Calculated properties

Compound	Space group	System	Method	Result
GaS	R-3m	Mo substituting for Ga, 1 in 14	rVV10	M_tot per cell 1 μ_B; maximum atom-resolved spin moment 0.634 μ_B
Zn3Be2SSe4	Cm, no. 8	-	PET-MAD-S 1.6+D3(BJ) (machine-learned potential)	wavenumber of the lowest-lying optical phonon at the Brillouin zone centre (negative if imaginary) 68.98 1/cm